First-principles data

YScAl₂N₄ (Pmm2), -4.5% strain applied along the [100] axis by DFT-LDA -> conduction-band effective mass 0.32 m0
KLiNb2O6 (R3m) by HSE06@PBE -> calculated lowest direct bandgap 3.943 eV
ordered Sn₀.₅Ge₀.₅TiO₄ (P3), P = 6 GPa by DFT-LDA -> hole effective mass mh* harmonically averaged over directions 2.623 m0
Ge11Si (Cm) by DFT (PBE) -> enthalpy of formation 0.01 eV/atom